Calculated properties

## cadmium chloride (R-3m)
r²SCAN+D4 results
minimum VB1–VB2 splitting over states near the VBM: 0.00 eV
smallest principal effective mass of holes: 1.15 m_0
hole effective mass in the heaviest direction: 2.60 m_0
splitting between the top two valence bands at the VBM: 0.08 eV

## kyawthuite (bismuth antimonate)
r²SCAN+D4 results
minimum VB1–VB2 splitting over states near the VBM: 0.02 eV
smallest principal effective mass of holes: 1.60 m_0
hole effective mass in the heaviest direction: 7.00 m_0
splitting between the top two valence bands at the VBM: 0.24 eV